Calculations on TcPdO4 (P21/c, #14) (+3% isotropic strain within the (001) plane) with r²SCAN yield an electronic density of states near the Fermi level (within about 0.4 eV) of 0.532 states/eV per atom and an average of the two in-plane principal stresses (tension taken as positive) of 6.412 GPa.